Crystal	System	Method	Remark	Result
added bromine atom in amorphous Ti42Si8N50	in one cell, at the highest saddle of the easiest endless path, with nearby atoms Ti 2.33, Si 2.39, Ti 2.49, Ti 2.55, N 2.60, N 2.65, N 2.66 Å away, without zero-point energy	r²SCAN	not checked against measurements; an unconverged hop may be higher; for H in metallic glasses such barriers are mostly above the measured ones; a learned potential made the glass	Ea,perm (per atom, vs. Br2 gas) 3.85 eV
added fluorine atom in amorphous Hf41Si11N48	averaged over structural models, ZPE neglected	PBEsol on rescaled r²SCAN geometries	not checked against measurements; for H in metallic glasses such barriers are mostly above the measured ones; a learned potential made the glass	Ea,perm (per atom, vs. F2 gas) -2.40 eV
an extra O atom in amorphous Ru50Ti50	in one cell, at the highest saddle of the easiest endless path, with nearby atoms Ti 2.01, Ti 2.05, Ru 2.08, Ti 2.13, Ru 2.31 Å away, without zero-point energy	PBEsol on rescaled r²SCAN geometries	not checked against measurements; for H in metallic glasses such barriers are mostly above the measured ones; a learned potential made the glass	permeation activation energy EP per atom relative to O2 gas in its triplet state -2.43 eV; diffusion energy barrier 1.99 eV
added oxygen atom in amorphous Ti60Ni40	in one cell, at the highest saddle of the easiest endless path, with nearby atoms Ti 1.88, Ti 1.94, Ti 1.97, Ni 2.17 Å away, without zero-point energy	RPBE on rescaled r²SCAN geometries	not checked against measurements; for H in metallic glasses such barriers are mostly above the measured ones; a learned potential made the glass	permeation activation energy EP per atom relative to O2 gas in its triplet state -2.97 eV; diffusion energy barrier 1.96 eV
added oxygen atom in amorphous Pd80Si20	one cell, highest saddle on the easiest endless route, nearby Pd at 2.04, 2.04, 2.08, 2.25 Å, excluding ZPE	RPBE on rescaled r²SCAN geometries	not checked against measurements; for H in metallic glasses such barriers are mostly above the measured ones; a learned potential made the glass	permeation activation energy EP per atom relative to O2 gas in its triplet state 1.04 eV; diffusion energy barrier 1.43 eV
added bromine atom in amorphous WSi2	averaged over structural models, ZPE neglected	RPBE on rescaled r²SCAN geometries	not checked against measurements; leaves out a cell with no converged saddle; for H in metallic glasses such barriers are mostly above the measured ones; a learned potential made the glass	Ea,perm (per atom, vs. Br2 gas) 5.21 eV
added boron atom in amorphous Ti37Al27C36	in one cell, at the highest saddle of the easiest endless path, with nearby atoms Al 2.15, Ti 2.21, Al 2.28, Ti 2.29 Å away, without zero-point energy	r²SCAN	not checked against measurements; for H in metallic glasses such barriers are mostly above the measured ones; a learned potential made the glass	Q_perm per atom, from α-rhombohedral B 1.16 eV; diffusion energy barrier 2.18 eV
added fluorine atom in amorphous Ta50N32O18	single cell, highest saddle point on the lowest-barrier percolation path, Ta neighbors at 2.00, 2.12 and 2.19 Å, no ZPE correction	PBEsol on rescaled r²SCAN geometries	not checked against measurements; a cell of the glass isn't fully settled; the settled glass's own saddles weren't calculated, which makes the barrier unsure; for H in metallic glasses such barriers are mostly above the measured ones; a learned potential made the glass	Ea,perm (per atom, vs. F2 gas) -1.58 eV; diffusion energy barrier 3.03 eV